First-principles data

| compound | case | method | remark | log10 of the rate constant of the reaction from the adsorbed state in s⁻¹ (250 °C) |
|---|---|---|---|---|
| OH-terminated amorphous SiO$_2$ (4.1 OH nm⁻²) | reaction O-[C3H9Si]* + Ru(EtCp)2 → O-Ru(EtCp)* + [C3H9Si]EtCp (Ru(EtCp)2 = bis(ethylcyclopentadienyl)ruthenium) at a full inhibitor layer of hexamethyldisilazane (bound by SiMe3(NHSiMe3) + H* → SiC3H9* + SiC3H11N; 2.8 per nm²), less one molecule per cell,, 1.45 nm² cell, gas at 10 Pa | transition-state theory on optB88-vdW//r²SCAN+rVV10 | not checked against measurements; a higher saddle may lie on the way; from a constrained structure, not a true saddle; one patch of a glass that a learned potential made; the slab has a lower form; with estimated vibrations | -25.2 |